Calculated properties

compound  symmetry  theory  spin Hall conductivity in r2SCAN with the spin along its own flow [ħ/e S/cm]  spin Hall conductivity in r2SCAN [ħ/e S/cm]
monoclinic Ta10Sb5As2Te  Pm, no. 6  r2SCAN, intrinsic part, bands filled at 300 K  226  -893
orthorhombic La3SbTe2  Immm, no. 71  r2SCAN, intrinsic part, bands filled at 300 K  13  -49
Hf2ReAl  Fm-3m  r2SCAN, intrinsic part, bands filled at 300 K  0  -310